{"compound": "tantalum molybdenum gallium boride (TaMo2Ga2B4)", "space_group": "P42/mmc, No. 131", "method": "DFT-r2SCAN", "mean atomic volume [A^3/atom]": 10.8}